{"compound": "Ca4NiO6", "space_group": "R-3c", "system": "interstitial Ca, in equilibrium with the phases into which the crystal would decompose", "method": "r2SCAN with HSE06 band edges", "remark": "further charges may be stable", "formation energy with Fermi level at valence band top (charge +2) [eV]": 2.17, "formation energy with Fermi level at valence band top (charge +1) [eV]": 4.05}
{"compound": "AgPSe", "space_group": "Pnma", "system": "(011) surface, ending in AgP over Se", "method": "DFT (r2SCAN)", "outer atoms move out from slab middle (P) [Å]": -0.20, "outer atoms move out from slab middle (Ag) [Å]": -0.69}
{"compound": "TaSe2", "space_group": "Fmm2", "method": "r2SCAN+rVV10", "exfoliation energy [meV/Å²]": 20.9, "exfoliation energy [meV/atom]": 72, "exfoliation energy from a better stacking [meV/Å²]": 22.3}
{"compound": "Pr5Si2O8(SeO3)3F", "space_group": "P-1", "system": "Si vacancy, site 2i at 0.12 0.72 0.38", "method": "r2SCAN with HSE06 band edges", "unpaired electrons (charge +3)": 1, "unpaired electrons (charge +2)": 0.00, "unpaired electrons (charge 0)": 0.00, "unpaired electrons (charge -2)": 0.00, "unpaired electrons (charge -4)": 0.00}
{"compound": "maslovite (BiPtTe)", "system": "(110) surface, terminated by a half layer of Te, with BiPt₂Te beneath", "method": "r2SCAN+rVV10", "tensile surface stress averaged over directions [N/m]": 1.8}
{"compound": "Bi12SnO20", "space_group": "I23", "system": "Pb on Bi's site", "method": "r2SCAN with HSE06 band edges", "zero phonon line (electron capture at charge 0) [eV]": 2.63, "relaxation energy (electron capture at charge 0) [eV]": 0.83, "mean phonon energy (electron capture at charge 0) [meV]": 47, "lower bound on the Huang Rhys factor (electron capture at charge 0)": 17.6, "classical barrier to nonradiative capture (electron capture at charge 0) [eV]": 0.97, "emission peak if radiative (electron capture at charge 0) [eV]": 1.80}
{"compound": "TaV₄B₆ (010) surface", "space_group": "Cmmm, orthorhombic", "system": "V-terminated, with B and B beneath", "method": "DFT (r2SCAN)", "work function [eV]": 3.54}
{"compound": "Mg(NH₃)(H₅BN)₂", "space_group": "P2₁/c, monoclinic", "method": "r2SCAN+rVV10", "layer electron affinity [eV]": 0.35, "layer thickness between outermost nuclei [Å]": 8.24, "layer spacing in the crystal [Å]": 7.78, "shortest contact between layers [Å]": 2.09}
{"compound": "MgO", "space_group": "Fm3̄m, cubic", "system": "defect pair of a Sc atom occupying a Mg lattice site and a Ga atom occupying a Mg lattice site", "method": "PBE0", "transition level above valence band (+2/0) [eV]": 5.52, "transition level above valence band (0/-1) [eV]": 6.81}
{"compound": "wurtzite AlN", "space_group": "P63mc", "system": "Ga on Al's site next to Si on Al's site", "method": "hybrid DFT (HSE06)", "binding energy (positive if they attract) (Ga_Al(0) + Si_Al(+1) → Ga_Al–Si_Al(+1)) [eV]": 0.03, "binding energy (positive if they attract) (Ga_Al(0) + Si_Al(-1) → Ga_Al–Si_Al(-1)) [eV]": 0.27}
{"compound": "Sc4O", "space_group": "Cmce", "system": "(110) surface, ending in half a plane of O over 2 Sc", "method": "DFT (r2SCAN)", "outer atoms move out from slab middle (O) [Å]": -1.28}
{"compound": "α-AgSbS2", "space_group": "C2/c", "system": "interstitial Ag", "method": "r2SCAN with HSE06 band edges", "zero phonon line (hole capture at charge -1) [eV]": 1.10, "relaxation energy (hole capture at charge -1) [eV]": 0.35, "mean phonon energy (hole capture at charge -1) [meV]": 14, "lower bound on the Huang Rhys factor (hole capture at charge -1)": 24.7, "classical barrier to nonradiative capture (hole capture at charge -1) [eV]": 0.41, "emission peak if radiative (hole capture at charge -1) [eV]": 0.76}
{"compound": "PbAs₂O₆", "space_group": "P3̄1m, trigonal", "system": "C atom occupying an O lattice site, in the growth environment that most promotes this defect", "method": "r2SCAN with HSE06 band edges", "remark": "further charges may be stable", "formation energy with Fermi level in mid gap [eV]": 5.41}
{"compound": "Ba₂IrO₄", "space_group": "I4/mmm, tetragonal", "system": "Ba/Ir site exchange, charge: 0", "method": "DFT (r2SCAN)", "remark": "ends as another defect, in which an exchanged atom lies far from the site that it was given", "energy to exchange two nearby atoms [eV]": 5.79}
{"compound": "La₂Ta₃O₈S₂", "space_group": "Pnnm, orthorhombic", "system": "C atom occupying an O lattice site, 4g site at (0.13, 0.55, 0)", "method": "r2SCAN with HSE06 band edges", "remark": "further charges may be stable", "zero phonon line (electron capture at charge -1) [eV]": 1.02, "relaxation energy (electron capture at charge -1) [eV]": 0.47, "mean phonon energy (electron capture at charge -1) [meV]": 39, "lower bound on the Huang Rhys factor (electron capture at charge -1)": 12.2, "classical barrier to nonradiative capture (electron capture at charge -1) [eV]": 0.16, "emission peak if radiative (electron capture at charge -1) [eV]": 0.55}
{"compound": "Ga₂Al₂As₂O₉", "space_group": "Pbam, orthorhombic", "system": "Se atom occupying an As lattice site", "method": "r2SCAN with HSE06 band edges", "transition level above valence band (+1/-1) [eV]": 2.98, "transition level below conduction band (+1/-1) [eV]": 2.01, "transition level above valence band (-1/-3) [eV]": 3.62, "transition level below conduction band (-1/-3) [eV]": 1.38}